## Sc4TiMnCo6 (P-3m1)
r2SCAN results
remark: doubtful
net magnetic moment: 0.52 μB per atom

## NbRe$_2$Se$_2$Te$_4$ (P3m1, No. 156)
rVV10 results
net magnetic moment: 0.12 μB per atom

## VSe (P6$_3$/mmc, No. 194), +2% biaxial strain in the (0001) plane, other dimensions held
r2SCAN results
remark: not the ground state
net magnetic moment: 1.50 μB per atom

## CrCoPt$_2$ (P4/mmm, No. 123), +4.5% biaxial strain in the (001) plane, other dimensions held
r2SCAN+SOC results
remark: doubtful: the cells may be in different spin or electronic states, so their differences needn't come from the stated change
net magnetic moment: 1.38 μB per atom

## C$_4$H$_{12}$Br$_2$CuN$_{20}$ (P4nc, No. 104), on the lattice of C4H12Cl2CuN20
r2SCAN+D3(BJ) results
net magnetic moment: 0.03 μB per atom

## MoReS$_4$ (P$\bar{6}$m2, No. 187)
LAK results
net magnetic moment: 0.17 μB per atom

## Pb$_2$RuTaO$_6$ (P4/mmm, No. 123), +2% biaxial strain in the (110) plane
OFR2 results
net magnetic moment: 0.10 μB per atom

## CaNiO$_2$ (P4/mmm, No. 123), at 12 GPa
PBEsol results
net magnetic moment: 0.10 μB per atom